Calculated properties

Sn2Pb3Si3 (space group Amm2, orthorhombic), under biaxial strain of +1.5% in the (001) plane, other dimensions fixed by TM (remark: doubtful: the k-mesh, or the interpolation on it, may be too coarse) → density of states within about 0.2 eV of the Fermi level 0.150 states/eV per atom